{"compound": "Na2H4NiSe2O10", "space_group": "P-1", "system": "N substituting for O (site 4 of 5), 1 in 20", "method": "DFT-PBEsol", "energy of substitution [eV]": 4.68}
{"compound": "BaAu₄In₆ intermetallic", "space_group": "P6̄m2, no. 187", "system": "substitutional Pb on the In site (PbIn) (11-fold site), site fraction 1/18", "method": "DFT-PBEsol", "energy of substitution [eV]": 0.50}
{"compound": "Mg3BN3", "space_group": "P63/mmc", "system": "Se substituting for N (5-fold site), 1 in 24", "method": "DFT-PBEsol", "energy of substitution [eV]": 1.57}
{"compound": "ordered Si₀.₅Ge₀.₃₇₅Sn₀.₁₂₅", "space_group": "Cmm2, no. 35", "system": "substitutional B on the Si site (BSi) (next to 1 Ge, 2 Si and 1 Sn), site fraction 1/16", "method": "DFT-HSE06", "remark": "doubtful: it includes the strain energy of another functional's geometry", "energy of substitution [eV]": 1.07}
{"compound": "V₄ZnGeC₂", "space_group": "P6̄m2, no. 187", "system": "substitutional B on the C site (B_C), site fraction 1/8", "method": "r²SCAN+SOC", "energy of substitution [eV]": 0.77}
{"compound": "MnIr₄Ga₃ intermetallic", "space_group": "I4/mmm, no. 139", "system": "substitutional Fe on the Mn site (FeMn), site fraction 1/4", "method": "PET-OMat-S (machine-learned potential)", "energy of substitution [eV]": 0.64}
{"compound": "Mg3ZnO4", "space_group": "P-43m", "system": "Ga substituting for Zn, 1 in 4", "method": "PET-OMat-S+D3(BJ) (machine-learned potential)", "energy of substitution [eV]": -0.03}
{"compound": "Cd₄HgS₄Se", "space_group": "P1, no. 1", "system": "substitutional Bi on the S site (BiS) (site 4 of 4), site fraction 1/12", "method": "r²SCAN+D3(BJ)", "energy of substitution [eV]": 2.62}
{"compound": "Mo₃S₃I", "space_group": "R3̄, no. 148", "system": "substitutional Se on the I site (SeI), site fraction 1/4", "method": "DFT-HSE06", "energy of substitution [eV]": 0.09}
{"compound": "cesium cadmium zinc arsenide (CsCdZn₃As₃)", "space_group": "Pmm2, no. 25", "system": "substitutional Hg on the Zn site (HgZn) (site 2 of 3), site fraction 1/12", "method": "DFT-PBEsol", "energy of substitution [eV]": 0.60}
{"compound": "Hg₃Zn₅S₄Te₄", "space_group": "Pm, no. 6", "system": "substitutional Sb on the Te site (SbTe) (site 4 of 4), site fraction 1/8", "method": "PET-OMAD-S (machine-learned potential)", "energy of substitution [eV]": 1.25}
{"compound": "GeS2", "space_group": "Fdd2", "system": "Li substituting for Ge (site 1 of 2), 1 in 12", "method": "PBEsol+D3", "remark": "doubtful: it includes the strain energy of another functional's geometry", "energy of substitution [eV]": 1.83}
{"compound": "HfCo4Ga3", "space_group": "P4/mmm", "system": "W substituting for Hf, 1 in 4", "method": "optPBE-vdW", "remark": "doubtful: it includes the strain energy of another functional's geometry", "energy of substitution [eV]": 1.41}
{"compound": "Ru3AuAl4", "space_group": "Pmmm", "system": "Si substituting for Al (next to 6 Al and 8 Ru), 1 in 16", "method": "r²SCAN-L", "remark": "doubtful: it includes the strain energy of another functional's geometry", "energy of substitution [eV]": 0.52}
{"compound": "diamond (carbon)", "system": "substitutional Sb (SbC), site fraction 1/32", "method": "DFT-r2SCAN", "energy of substitution [eV]": 14.91}
{"compound": "Ga2AlBN4", "space_group": "P-42m", "system": "In substituting for B, 1 in 4", "method": "DFT-r2SCAN", "energy of substitution [eV]": 1.18}